First-principles data

The (11-20) face of hexagonal Li2S (lithium sulfide) (P63/mmc) (film 9.7 angstroms in thickness) was studied in LAK, where its VBM depth below vacuum equals 5.38 eV.
Within HSE, a (001) film of CoPt (thickness ≈ 7 Å, Pd substituted for the outermost Pt) is found to have a mean density of states in a window of roughly ±0.2 eV centred on EF of 0.261 states/eV per atom, a spin polarization near EF of -1.60 % and a max. atomic spin moment ms of 2.111 Bohr magnetons.
tetragonal MnFeHfSi2 (I-4m2) was studied in DFT-LDA, where its mean density of states in a window of roughly ±0.2 eV centred on EF equals 0.723 states/eV per atom, its spin polarization near EF equals -37.88 % and its max. atomic spin moment ms equals 1.759 Bohr magnetons.
A (010) film of Y3Au2Zn3 (approximately 10 Å thick, indexed in the unit cell of the ordered structure) was studied in HSE, where its calculated electronic band gap equals 0.00 eV.
The (10-10) face of hexagonal ReO3 (rhenium trioxide) (P6/mmm) (film 12.3 angstroms in thickness) was studied in DFT-LDA, where its mean density of states in a window of roughly ±0.2 eV centred on EF equals 0.264 states/eV per atom.
Within HSE12s, the (001) face of orthorhombic Fe5Co6Si (Immm) (film 17.7 angstroms in thickness) (remark: doubtful: it includes the strain energy of another functional's geometry) is found to have a γ_surf of 2.74 J m-2.
The (11-20) face of dhcp iron monohydride (P63/mmc) (film 3.9 angstroms in thickness) was studied in r²SCAN, where its γ_surf equals 1.78 J m-2.
Within HSE, a substitutional As impurity at the Se site (site 2 of 2) in monoclinic ordered MgSe0.5Te0.5 (Cm) (1 out of 12) is found to have a lattice parameter along the a axis of 14.62 Å, a lattice constant b of 4.419 Å, a cell length c of 7.543 Å, an avg. dopant–NN distance (4 neighbors) of 2.649 Å and a volumetric strain based on volume per atom of 0.246 %.
The neutral Te self-interstitial in monoclinic Ba2Bi2O2Te3 (C2/m) (27-atom host supercell) was studied in HSE, where its calculated widest gap in the density of states around EF equals 0.986 eV and its calculated HOMO-LUMO gap equals 0.986 eV.
Within PET-MAD-S 1.6 (machine-learned potential), cubic Nb4Ru8Li3In (Pm-3m) is found to have a G_VRH of 92.35 GPa, a VRH Young's modulus of 237.3 GPa, a maximum phonon frequency at Γ (simulation cell) of 443.6 cm^-1, a formation energy referenced to the Fm-3m phases of NbRu2Li and NbRu2In of -3.251 meV per atom, a ν_VRH of 0.285 and a longitudinal wave velocity of the polycrystalline aggregate of 5.736 km s⁻¹.
A neutral O vacancy (next to 1 Nb and 1 Sc) in trigonal Ba3ScNb2O9 (P-3m1) (30-atom supercell, referenced to the pure elements) was studied in MACE-MPA-0 (machine-learned potential), where its defect formation enthalpy ΔHf equals 6.32 eV.
Within r²SCAN, the (110) face of cubic Pd2Si (palladium silicide) (Fm-3m) (film 12.0 angstroms in thickness) is found to have an avg. NN distance rNN of 2.431 Å, a slab thickness d between the centres of the outermost atoms of 10.04 Å and a smallest interatomic separation of 2.402 Å.
A substitutional Mg impurity at the In site in tetragonal InGaAl2N4 (P-42c) (1 out of 4) was studied in SOGGA (remark: doubtful: the moment doesn't fit the electron count, so bands are partly filled on this k-mesh), where its net magnetic moment of the simulation cell (spin only) equals 0.710 Bohr magnetons and its max. atomic spin moment ms equals 0.100 Bohr magnetons.
Within HSE, the neutral F self-interstitial in triclinic CsSnGaF6 (P1) (27-atom host supercell) is found to have a calculated widest gap in the density of states around EF of 2.667 eV, a calculated HOMO-LUMO gap of 1.692 eV and a net magnetic moment of the simulation cell (spin only) of 1 Bohr magnetons.
The (10-10) face of trigonal Nb4V2Mo3 (P-3m1) (film 15.5 angstroms in thickness) was studied in HSE, where its E_vac − EF equals 3.88 eV.
orthorhombic Ti3MoCo2Si3 (Amm2) was studied in SevenNet-l3i5 (machine-learned potential), where its lowest optical phonon frequency at Γ (imaginary shown as negative) equals 108.8 cm^-1.
Within r²SCAN, a substitutional Si impurity at the C site in triclinic Y4CTe2 (P-1) (1 out of 5) is found to have a lattice parameter along the a axis of 3.970 Å, a lattice constant b of 6.394 Å, a cell length c of 8.072 Å, an avg. dopant–NN distance (6 neighbors) of 2.719 Å and a volumetric strain based on volume per atom of 2.210 %.
Within r²SCAN, a substitutional Pd impurity at the Pb site in rock-salt lead selenide (1 out of 16) (remark: doubtful) is found to have an energy of substitution of 2.18 eV.
Within PBEsol+SOC, a substitutional Sb impurity at the Pd site in orthorhombic BaPdCl4 (Pbcn) (1 out of 4) is found to have a net magnetic moment of the simulation cell (spin only) of 1.004 Bohr magnetons, a max. atomic spin moment ms of 0.586 Bohr magnetons and a largest orbital moment magnitude on any atom of 0.157 Bohr magnetons.
A sheet of rhombohedral MgBi2Te4 (R-3m) (1 layer thick) was studied in r²SCAN+D3(BJ), where its cleaving energy equals 0.31 J m-2.
Within r²SCAN, the (11-20) surface of CoNi2Zn (R-3m) (3.8 Å film) is found to have a calculated electronic band gap of 0.00 eV.
Within HISS, a (100) film of FeCo2Pt (thickness ≈ 7 Å, Cu substituted for the outermost Fe) (remark: doubtful) is found to have an E_vac − EF of 4.38 eV.
The (110) surface of Ti3Fe2Ga (P4/mmm) (6.2 Å film) was studied in GGA-PBEsol, where its γ_surf equals 2.23 J m-2.
A sheet of RuSe2 (C2/m) (2 layers) was studied in HSE06+D3, where its electron affinity χ equals 4.24 eV.